DFT results

Pt2PdZrSc2 (#15) (+2% equibiaxial strain in (001), other strain components zero) was studied in PBEsol, where its electronic DOS in a window of about ±0.4 eV centered on the Fermi energy equals 0.542 states/eV per atom, its E_strained − E_unstrained equals 14.43 meV atom⁻¹ and its half-trace of the in-plane stress tensor (compression negative) equals 5.986 GPa.
Ga2PtZr (#63) was studied in HSE06, where its electronic DOS in a window of about ±0.4 eV centered on the Fermi energy equals 0.320 states/eV per atom, its polycrystalline shear modulus in the Voigt-Reuss-Hill approximation equals 72.70 GPa, its E_VRH equals 188.8 GPa, its ν_H equals 0.298, its longitudinal acoustic velocity (polycrystalline average) equals 4.902 km s⁻¹ and its isotropic aggregate V_S equals 2.628 km s⁻¹.
Within PBEsol, SnLa2Ge (#6) is found to have an electronic DOS in a window of about ±0.4 eV centered on the Fermi energy of 0.792 states/eV per atom, a Γ-point frequency of the computational cell's topmost phonon branch of 163.5 cm^-1 and a ΔE_mix vs. Cmcm LaSn and Cmcm LaGe of 22.32 meV atom⁻¹.
HgCdO2 (#123) was studied in HSE06, where its electronic DOS in a window of about ±0.4 eV centered on the Fermi energy equals 0.140 states/eV per atom, its Γ-point frequency of the computational cell's topmost phonon branch equals 368.4 cm^-1 and its ΔE_mix vs. Fm-3m CdO and Fm-3m HgO equals 9.514 meV atom⁻¹.
ZnMnLa2N (#123) was studied in v2-sregTM, where its electronic DOS in a window of about ±0.4 eV centered on the Fermi energy equals 0.656 states/eV per atom and its max. atomic spin moment m_s equals 3.073 μB.
Within LDA, Ru4La2Si3GeN2 (#38) is found to have an electronic DOS in a window of about ±0.4 eV centered on the Fermi energy of 0.407 states/eV per atom.
Al4GaInN4P2 (#8) was studied in MS2, where its electronic DOS in a window of about ±0.4 eV centered on the Fermi energy equals 0.062 states/eV per atom.
Within BLYP, Ti4N (#221) is found to have an electronic DOS in a window of about ±0.4 eV centered on the Fermi energy of 1.069 states/eV per atom.
PdTlF3 (#221) was studied in PBEsol, where its electronic DOS in a window of about ±0.4 eV centered on the Fermi energy equals 0.277 states/eV per atom.
Within PBEsol, Au3Ti (#69) is found to have an electronic DOS in a window of about ±0.4 eV centered on the Fermi energy of 0.705 states/eV per atom.
Ga6PtNiCo4 (#139) was studied in WC, where its electronic DOS in a window of about ±0.4 eV centered on the Fermi energy equals 0.448 states/eV per atom.
Within HSE06, Ta3P5 (#63) (-1.5% biaxial strain parallel to (010)) is found to have an electronic DOS in a window of about ±0.4 eV centered on the Fermi energy of 0.443 states/eV per atom, an E_strained − E_unstrained of 4.777 meV atom⁻¹ and a half-trace of the in-plane stress tensor (compression negative) of -2.610 GPa.
Within HSEsol, Au5V (#10) (+1.5% biaxial strain parallel to (001)) is found to have an electronic DOS in a window of about ±0.4 eV centered on the Fermi energy of 0.275 states/eV per atom, a max. atomic spin moment m_s of 2.639 μB, an E_strained − E_unstrained of 2.984 meV atom⁻¹ and a half-trace of the in-plane stress tensor (compression negative) of 1.928 GPa.
Within r2SCAN+D3(BJ)-ATM+SOC, ZrSe (#62) (lattice fixed to that of TiSe) is found to have an electronic DOS in a window of about ±0.4 eV centered on the Fermi energy of 0.328 states/eV per atom.
Within r2SCAN+rVV10, Hf2TiCoV4Ge4 (Amm2) (at 15 GPa) is found to have an electronic DOS in a window of about ±0.4 eV centered on the Fermi energy of 0.630 states/eV per atom.
Within HISS, Au3SnBiSb (Cmcm) (remark: doubtful: this method may have relaxed the cell to another structure than the given one) is found to have an electronic DOS in a window of about ±0.4 eV centered on the Fermi energy of 0.345 states/eV per atom.